According to ωB97X-D3(BJ), the product-complex minimum on the gas-phase potential energy surface for the protolysis Pt(NH$_{2}$)$_{2}$F$_{4}$ + NH$_{3}$ → Pt(NH$_{2}$)$_{3}$F$_{3}$ + HF (singlet) (remark: spin-contaminated) has a d(F–H) of the additional bond between the reactants of 1.54 Å, a F-H Mayer bond order (extra bond between the reactants) of 0.13, a N–N distance (additional bond between the reactants) of 3.94 Å, a Mayer bond order of the additional N–N bond between the two reactants of 0.16, a sum of Hirshfeld charges on the atoms of the first reactant of -0.30 e and an absolute value of the total spin population summed over the first reactant's atoms of 0.74.

At the RPBE//rev-vdW-DF2 level, the step Al(CH$_{3}$)$_{2}$Cl* → Al(CH$_{3}$)$_{2}$* + Cl* on Cp-precovered NiAl(110) (Al/Ni termination, 3.7 Cp nm⁻²) (1.64 nm² cell) (remark: only an estimate, as no saddle converged; it binds differently on the clean surface; the clean surface's cell may differ in width) shows an E$_{TS}$(covered) − E$_{TS}$(clean), both relative to the gas phase of 0.72 eV.

According to r2SCAN+rVV10, wurtzite GaN with Be on 12.5% of the cation sites and Ti on 12.5% of the cation sites (stress-free, one quasi-random Ga36Be6Ti6N48 cell, uniform polarization reversal through the layered hexagonal structure) (remark: this method missed its lab check; real films switch at far lower fields) has a forward intrinsic coercive field (maximum-slope estimate from the switching path) of 27.1 MV/cm and an intrinsic coercive field from max. dE/dP along the path, backward switching of 27.6 MV/cm.

At the DFT-r2SCAN level, cleavage on the (111) plane of InSb [F-43m] (cut between atomic planes 2.84 Å apart, with In outermost on one side and Sb on the other) shows a tensile stress across the cleavage plane when rigidly opened by 1.05 Å of 8.52 GPa, a tensile stress across the cleavage plane when rigidly opened by 1.4 Å of 6.60 GPa, a tensile stress across the cleavage plane when rigidly opened by 1.9 Å of 3.80 GPa, a tensile stress across the cleavage plane when rigidly opened by 2.6 Å of 1.24 GPa and a tensile stress across the cleavage plane when rigidly opened by 3.6 Å of 0.21 GPa.